{"formula": "KTlIn2Cl4", "sg": "P2/m, no. 10", "xc": "GGA-PBEsol", "E_f [eV/atom]": -1.12}
{"formula": "ScAsS", "sg": "P4/nmm, no. 129", "xc": "PBEsol+SOC", "remark": "doubtful: it includes the strain energy of another functional's geometry", "E_f [eV/atom]": -1.41}
{"formula": "Cs3Na3As2", "sg": "R-3m", "xc": "SevenNet-l3i5 (machine-learned potential)", "E_f [eV/atom]": -0.31}
{"formula": "In3TiAl2Sb6", "sg": "Pmm2, no. 25", "xc": "SevenNet-0 (machine-learned potential)", "E_f [eV/atom]": -0.08}